Simulation summary

LaPtCu₂Ga₂ (Cmmm)
functional: r2SCAN meta-GGA
imaginary part of the interband dielectric function at 3 eV: 11
imaginary part of the interband dielectric function at 5 eV: 9.2

La2Zn5Si (Cmcm)
functional: r2SCAN meta-GGA
bare conduction-electron plasma energy E_p: 2.82 eV
unscreened plasma energy (minimum over polarisation directions): 2.28 eV
ħω of the lowest plasmon: 13.10 eV
−ε′/ε″ (633 nm): 0.01
fraction of incident sunlight absorbed by an opaque specimen: 43 %
visible transmittance T_vis at a film thickness of 10 nm: 21 %

Fr₃PoF₈ (I4̄2m)
functional: r2SCAN meta-GGA
mean Bader charge on francium atoms: 0.95 e
mean Bader charge on polonium atoms: 3.04 e
mean Bader charge on fluorine atoms: -0.73 e

MgMn₆P₄ (P6̄m2)
functional: r2SCAN meta-GGA
rigidity modulus: 87.2 GPa
modulus of elasticity: 210 GPa
negative ratio of transverse to axial strain: 0.20
crystallographic density D_x: 5.62 g/cm³
B: 116 GPa
A^U: 0.09